Calculated properties

## amorphous InGaZnO₄, O atom (bonded to 4 Zn; 3.94 Å from the defect) at interstitial H (charge +1; as a hydroxyl; nearest metals Zn at 2.4 Å, Ga at 2.5 Å, In at 2.8 Å, In at 2.9 Å and Zn at 2.9 Å)
DFT-r2SCAN results
remark: such values missed their lab check; a learned potential made the glass; includes a lasting rearrangement of the glass; the sign means little, as η is near 1
quadrupole coupling C_Q of ¹⁷O: 1.63 MHz
field-gradient asymmetry η: 0.96

## bixbyite diindium trioxide, missing oxygen atom (VO), charge +1, spin 1/2, about C1 symmetry, nucleus: In with 5 O at 2.11 to 2.16 Å, 4.06 Å from the atom with the most spin
PBEsol on HSE06 geometries results
remark: probably depends on the cell's size
quadrupole coupling eQVzz/h of ¹¹⁵In: 222 MHz
net spin on the atom (in its Voronoi cell): 0.054 electrons

## octafluorocyclobutane adsorbed on bare α-quartz SiO2(0001), closed by siloxane bridges, coverage 0.70 per nm², intact
rev-vdW-DF2//r2SCAN+rVV10 results
remark: not checked against measurements
adsorption energy (negative if bound): -0.24 eV

## 4H-SiC (P63mc), interstitial C, 4H polytype, charge -1, Cs symmetry, local vibrational mode: the highest of 4, mainly a stretch of C-C
DFT-r2SCAN results
harmonic wavenumber: 1312 cm-1
harmonic wavenumber (¹³C in place of ¹²C at the defect's C): 1291 cm-1
harmonic wavenumber (¹³C in place of ¹²C at a C 1.43 Å from the defect's C): 1285 cm-1

## Rh bulk crystal (Fm-3m), etch reaction Rh(s) + 3 HCOOH(g) → Rh(HCOO)3(g) + 1.5 H2(g)
rev-vdW-DF2//r2SCAN+rVV10 results
remark: only r2SCAN+rVV10 has a lab check's verdict
overall reaction energy per atom removed: 2.25 eV

## gaseous Ru(cyclo[C(CH(CH3)2)CHCHC(CH2)CHCH])(tmm), tmm: trimethylenemethane
ωB97M-V//ωB97X-D3(BJ) results
ground-state spin multiplicity: 2

## the reactant complex of the gas-phase reaction HN(CH3)2 + cyclo[OSiH2OSiH2OSiH2] → CH3N(CH3)SiH2OSiH2OSiH2OH, singlet; second reactant: a molecular model of a siloxane ring of three Si; surface modeled: silica
ωB97X-D3(BJ) results
entropy at 298 K and 1 bar relative to the separated reactants: -148.0 J/(mol K)
total Hirshfeld charge on the first reactant's atoms: 0.25 e

## Sn replacing Ga near the interface of an amorphous Al₂O₃ layer on amorphous InGa₃Zn₂O₈, at a depth of 6.3 Å in amorphous InGa₃Zn₂O₈ from interface 1
DFT-HSE06 results
remark: one site in one model; shallow levels aren't counted
stable charge across the gap of amorphous InGa3Zn2O8: 1 e

## clean W(110) surface, surface W atom (bonded to 10 W, and to B and 2 Cl of the adsorbate; 0.2 Å above the adsorbate-free surface's top heavy atom) beside reacted BCl3 (split into BCl (on W) and 2 × Cl (on W)), adsorbate coverage of 0.88 per nm²
r2SCAN+rVV10 results
remark: other products may be lower
shortest bond length W-W: 2.72 Å
longest bond length W-W: 3.29 Å
bond length W-B (to the adsorbate): 2.54 Å
bond length W-Cl (to the adsorbate): 2.61 Å

## a shorted capacitor of polar (Pca21) Hf0.5Zr0.5O2 (001) between Mo(110) electrodes, 8 cation planes thick, ordered alloy, bcc Mo strained to fit the film, single domain, polarization counted from cubic fluorite, with Si in place of all the outermost cations at its top interface, at the bottom electrode
PBEsol with a finer k-mesh on r2SCAN+rVV10 geometries results
remark: the same calculation in r2SCAN+rVV10 missed its lab check; an interface reacted; includes any change in the interface's bonding
change in the electron barrier on polarization switching (pointing away from the electrode minus toward it): 0.03 eV

## Si(111), with one OH on each top Si atom, recoil ejection of Si(OH) from the surface, surface-normal impulse toward the vacuum on all of Si(OH), linked to the slab by 3 Si–Si bonds, its Si located 2.15 Å below the uppermost atom, 1.15 nm² cell at 0 K
DFT-r2SCAN results
mean length of its Si-Si bonds to the surface (before the kick): 2.35 Å
Si-O bond length within the group (before the kick): 1.67 Å
O-H bond length within the group (before the kick): 0.97 Å
total Bader charge of the group (before the kick): 0.02 e

## 10-cation-layer free-standing (112̄0) slab of hexagonal wurtzite GaN (P63mc), ε_∥ = -2% (biaxial), no surface passivation
r2SCAN+rVV10 results
remark: not checked against measurements; the k-mesh can miss a band edge
ionisation energy (mean of both faces): 6.00 eV
electron affinity (mean of both faces): 3.81 eV
calculated band gap (counting any surface states): 2.20 eV

## reaction Ru(dmpd)* → Ru(CH3C(CH)CHC(CH2)CH3)* + H* on Ru(0001), dmpd: 2,4-dimethylpentadienyl
optB88-vdW//rev-vdW-DF2 results
remark: the same calculation in rev-vdW-DF2 missed its lab check
activation barrier from the adsorbed reactant: 0.48 eV

## monoclinic ordered Hf₀.₅Zr₀.₅O₂ (Pc, monoclinic), missing zirconium atom (VZr), spin magnetic moments of 1 and 0 μB in charge states -1 and -2, respectively
HISS + one-dimensional multiphonon theory with HSE06 coupling results
remark: the host also self-traps holes; from an extrapolated curve; near or past the s-wave limit, so it only shows fast capture; such values missed their lab check badly, and real capture can be far faster
direct multiphonon capture cross-section at 300 K (hole capture at charge -2): 2.8e-14 cm²

## gas-phase abstraction Ru(C2H5)Cp(CO)2 + NH2 → Ru(C2H4)Cp(CO)2 + NH3
ωB97X-D3(BJ) results
Hirshfeld charge on the Ru in the first product: 0.32 e
N-H distance (new bond in the second product): 1.01 Å
N-H Mayer bond order (new bond in the second product): 1.00
Hirshfeld charge on the N in the second product: -0.33 e

## amorphous In-Ga-Zn oxide (In:Ga:Zn = 4:2:3), Ga atom (neighbours O at 1.81, 1.84, 1.86 and 1.86 Å; nearest metal In at 3.04 Å), defect-free, quenched sample 2
LAK ΔSCF on r2SCAN geometries results
remark: not checked against measurements; a learned potential made the glass
core-level Ga 2p binding-energy shift (relative to its element's mean in the defect-free film): 0.02 eV